DFT results

When the InAg2Au3 (11-20) surface (space group P-6m2) (8.9 Å film) is calculated with r2SCAN, the N(E) within ~0.2 eV of EF is 0.322 states/eV per atom.